Q: What does r²SCAN+rVV10 give for a surface O atom (bonded to 2 Ga, and to Ga of the adsorbate; 0.1 Å below the adsorbate-free surface's top heavy atom) beside reacted GaEt3 (split into C4H10Ga (on O) and C2H5 (on Ga)) on beta-Ga₂O₃ (010) (clean surface) (surface coverage 0.73 nm⁻²) (remark: the surface is metastable, as it has a lower form; other products may be lower)?
A: The distance from O to its nearest bonded Ga neighbour is 1.87 Å, the maximum bond distance r_max(O–Ga) is 1.90 Å and the bond length between surface O and adsorbate Ga is 1.92 Å.